| Formula | System | Theory | Remark | Reaction enthalpy at 298 K [kJ/mol] |
|---|---|---|---|---|
| the gas-phase reaction Rh(EtCp)(cod) → RhH(cod) + cyclo[C(CHCH3)CHCHCHCH] | cod: 1,5-cyclooctadiene | optB88-vdW//PBE0-D3(BJ) | not checked against measurements | 285.6 |
| gas-phase reaction Ti(vinyl)4 → TiH(vinyl)3 + C2H2 | - | ωB97M(2)//PBE0-D3(BJ) | not checked against measurements | 147.4 |
| the gas-phase reaction BHI2 → BHI + I | - | ωB97M-V//PBE0-D3(BJ) | not checked against measurements | 337.8 |
| gas-phase reaction Al(CH3CH(CH2)CH3)2(EtCp) → Al(CH3CH(CH2)CH3)(EtCp) + CH3CH(CH2)CH3 | - | RPBE//PBE0-D3(BJ) | not checked against measurements | 241.5 |
| the gas-phase protolysis NbCl5 + CH3OH → Nb(CH3O)Cl4 + HCl | - | PW6B95-D3(BJ)//ωB97X-D3(BJ) | the same calculation in ωB97M-V missed its lab check on transition metals' reaction enthalpies | -35.9 |
| the gas-phase abstraction ZrF4 + SiH3 → ZrF3 + SiH3F | - | r2SCAN-D4//ωB97X-D3(BJ) | the same calculation in ωB97M-V missed its lab check on transition metals' reaction enthalpies | 40.0 |
| TiI4 + BCl3 → TiClI3 + BCl2I (gas-phase ligand exchange) | - | CCSD(T)//ωB97X-D3(BJ) | not checked against measurements | 22.0 |
| gas-phase reaction AlH2(MeCp) → AlH(MeCp) + H | - | CCSD(T)//PBE0-D3(BJ) | not checked against measurements | 336.4 |